Simulation summary

Task: estimate the PET-OMat-S (machine-learned potential) result for K$_2$FeF$_5$ (potassium iron fluoride) in P4/mmm, tetragonal.
Answer: ω$_{max}$(Γ) of the simulation cell 530.3 1/cm

Q: What does rigid-ion Morse (force field) give for MnO (manganese oxide) in R$\bar{3}$m, rhombohedral (-3.6% biaxial strain in (0001), no Poisson relaxation)?
A: The ω$_{max}$(Γ) of the simulation cell is 664.2 1/cm.

Task: estimate the DFT (LDA) result for CsAg$_2$OCl in P4/mmm, tetragonal.
Answer: ω$_{max}$(Γ) of the simulation cell 462.1 1/cm

Task: estimate the GFN1-xTB (tight binding) result for Al$_5$PAs$_3$Sb in C222, orthorhombic (C2 ordering, 40% unlike pairs).
Answer: ω$_{max}$(Γ) of the simulation cell 410.6 1/cm

Task: estimate the PET-OMat-S (machine-learned potential) result for Cs2RbTaS2Se2 in Ccc2, orthorhombic.
Answer: ω$_{max}$(Γ) of the simulation cell 425.4 1/cm and energy per atom referenced to the Fmm2 atomic arrangement -7.421 meV atom⁻¹

Task: estimate the PET-OMat-S (machine-learned potential) result for Pb3SnSeTe2S in C2.
Answer: ω$_{max}$(Γ) of the simulation cell 177.7 1/cm

Q: What does PET-OMat-S (machine-learned potential) give for Cs$_2$SnBrCl$_3$I$_2$ in Amm2, orthorhombic?
A: The ω$_{max}$(Γ) of the simulation cell is 266.8 1/cm and the energy per atom referenced to the Fmm2 atomic arrangement is 3.434 meV atom⁻¹.

Q: What does PET-MAD-S 1.6 (machine-learned potential) give for AgAuGa$_2$Se$_4$ (silver gold gallium selenide) in Ama2, orthorhombic?
A: The ω$_{max}$(Γ) of the simulation cell is 275.1 1/cm and the energy per atom referenced to the I$\bar{4}$ atomic arrangement is 60.66 meV atom⁻¹.

Q: What does PET-MAD-S 1.6 (machine-learned potential) give for CsRbMgI4 in Cmmm?
A: The ω$_{max}$(Γ) of the simulation cell is 211.9 1/cm and the energy per atom referenced to the I4mm atomic arrangement is 0.079 meV atom⁻¹.

Task: estimate the SevenNet-l3i5 (machine-learned potential) result for LuVBiO (lutetium vanadium bismuth oxide) in Pmma, orthorhombic (remark: doubtful: it relaxed to a cell whose proportions differ from the given one's by over 8%).
Answer: ω$_{max}$(Γ) of the simulation cell 521.7 1/cm

Q: What does MACE-MPA-0+D3(BJ) (machine-learned potential) give for Sr$_2$ZrPbO$_6$ (strontium zirconium lead oxide) in Pmna, orthorhombic?
A: The ω$_{max}$(Γ) of the simulation cell is 723.1 1/cm and the energy per atom referenced to the C2/m atomic arrangement is 1.715 meV atom⁻¹.

Task: estimate the DFT (r2SCAN) result for PuCd3 in Pm-3m (remark: not the ground state; doubtful).
Answer: ω$_{max}$(Γ) of the simulation cell 114.1 1/cm

Q: What does PET-OMat-S+D3(BJ) (machine-learned potential) give for KAlF$_4$ (potassium aluminum fluoride) in P4/mbm, tetragonal?
A: The ω$_{max}$(Γ) of the simulation cell is 640.4 1/cm.

Q: What does SevenNet-l3i5 (machine-learned potential) give for the Al-Cr-Rh-Ga compound AlCrRh$_4$Ga$_2$ in P4/mmm, tetragonal?
A: The ω$_{max}$(Γ) of the simulation cell is 307.3 1/cm.

Task: estimate the PET-OMAD-S (machine-learned potential) result for the Y-Pt-Ga-Sn compound Y$_4$Pt$_4$GaSn in P4/mbm, tetragonal.
Answer: ω$_{max}$(Γ) of the simulation cell 199.9 1/cm and energy per atom referenced to the P4/m atomic arrangement 1.681 meV atom⁻¹

Task: estimate the PET-OMat-S (machine-learned potential) result for CrCdO$_6$I in P$\bar{3}$1m, trigonal.
Answer: ω$_{max}$(Γ) of the simulation cell 565.3 1/cm and energy per atom referenced to the P312 atomic arrangement 285.6 meV atom⁻¹

Task: estimate the DFT (PBEsol) result for ZnAl2SnN4 in Cm.
Answer: ω$_{max}$(Γ) of the simulation cell 696.1 1/cm and relative energy taking the Pm atomic ordering with 46% unlike-species pairs as zero -23.31 meV atom⁻¹

Q: What does PET-OMAD-S (machine-learned potential) give for CuIn$_6$Sb$_2$ (copper indium antimonide) in P$\bar{6}$2m, hexagonal (P$\bar{6}$2m ordering, 42% unlike pairs)?
A: The ω$_{max}$(Γ) of the simulation cell is 141.7 1/cm and the relative energy taking the P$\bar{6}$2m atomic ordering with 50% unlike-species pairs as zero is 50.60 meV atom⁻¹.

Q: What does PET-OMat-S+D3(BJ) (machine-learned potential) give for CuAgCdSiSe$_2$Te$_2$ in Ama2, orthorhombic?
A: The ω$_{max}$(Γ) of the simulation cell is 386.2 1/cm and the energy per atom referenced to the C2 atomic arrangement is 7.389 meV atom⁻¹.

Q: What does MACE-MPA-0 (machine-learned potential) give for YGa3 in Pm-3m?
A: The ω$_{max}$(Γ) of the simulation cell is 198.8 1/cm.

Task: estimate the PET-OMat-S (machine-learned potential) result for YbRu$_2$O$_4$ (ytterbium ruthenium oxide) in P2/m, monoclinic.
Answer: ω$_{max}$(Γ) of the simulation cell 632.2 1/cm

Q: What does PET-OMat-S (machine-learned potential) give for KNiRhCl$_6$ (potassium nickel rhodium chloride) in P$\bar{3}$1m, trigonal?
A: The ω$_{max}$(Γ) of the simulation cell is 297.4 1/cm and the energy per atom referenced to the P312 atomic arrangement is 64.18 meV atom⁻¹.

Q: What does MACE-MPA-0 (machine-learned potential) give for the Hf-Mn-Cu compound HfMn$_2$Cu$_3$ in P4/mmm, tetragonal?
A: The ω$_{max}$(Γ) of the simulation cell is 218.4 1/cm.

Q: What does HISS give for Lu$_2$NiO$_4$ (lutetium nickel oxide) in Fmmm, orthorhombic?
A: The ω$_{max}$(Γ) of the simulation cell is 894.2 1/cm and the highest spin moment of any atom is 1.658 μB.

Q: What does PET-OMat-S (machine-learned potential) give for Y$_2$NiO$_4$ (yttrium nickel oxide) in I4/mmm, tetragonal?
A: The ω$_{max}$(Γ) of the simulation cell is 799.9 1/cm.

Q: What does MACE-MPA-0 (machine-learned potential) give for Mo3IrPtAl3 in P3 (P3 order with 58% unlike pairs)?
A: The ω$_{max}$(Γ) of the simulation cell is 378.1 1/cm and the energy per atom referenced to the R3 atomic arrangement is -3.230 meV atom⁻¹.

Q: What does MACE-MPA-0 (machine-learned potential) give for NaRuO$_3$ (sodium ruthenium oxide) in R$\bar{3}$c, rhombohedral (remark: not the ground state)?
A: The ω$_{max}$(Γ) of the simulation cell is 696.7 1/cm.

Q: What does SevenNet-0 (machine-learned potential) give for CeAgCd2 in P42/mmc?
A: The ω$_{max}$(Γ) of the simulation cell is 130.9 1/cm and the energy per atom referenced to the Fm$\bar{3}$m atomic arrangement is 71.30 meV atom⁻¹.

Q: What does DFT (PBEsol) give for cubic BaZrO$_3$ (P4/mbm starting geometry)?
A: The ω$_{max}$(Γ) of the simulation cell is 770.8 1/cm and the ΔE relative to I4/mcm is 1.29 meV atom⁻¹.

Task: estimate the PET-MAD-S 1.6 (machine-learned potential) result for Ag$_2$SnBiTe$_4$ (silver tin bismuth telluride) in Imma, orthorhombic (Imma ordering, 62% unlike pairs).
Answer: ω$_{max}$(Γ) of the simulation cell 145.2 1/cm and energy per atom referenced to the P2/m atomic arrangement 55.30 meV atom⁻¹

Q: What does DFT (LDA) give for CsRbSnI6 in P4/nmm?
A: The ω$_{max}$(Γ) of the simulation cell is 159.9 1/cm and the energy per atom referenced to the F$\bar{4}$3m atomic arrangement is 0.149 meV atom⁻¹.

Task: estimate the SevenNet-0 (machine-learned potential) result for MoCu$_3$S$_4$ (molybdenum copper sulfide) in Ima2, orthorhombic (remark: doubtful: it relaxed to a cell whose proportions differ from the given one's by over 8%).
Answer: ω$_{max}$(Γ) of the simulation cell 394.4 1/cm and energy per atom referenced to the P$\bar{4}$3m atomic arrangement 208.0 meV atom⁻¹